We ran DFT-r2SCAN on CrB-type SrSi and found that its net magnetic moment is 0.0 μB/atom.
When NdNiRuSbAs (P4/nmm, tetragonal) is calculated with DFT-r2SCAN (remark: 4f moments left out), the net magnetic moment is 0.0 μB/atom.
When LiBaBi (P63/mmc) is calculated with r2SCAN+rVV10, the net magnetic moment is 0.0 μB/atom.
When K5Tl(IO3)6 (P3, trigonal) is calculated with DFT-r2SCAN, the net magnetic moment is 0.0 μB/atom.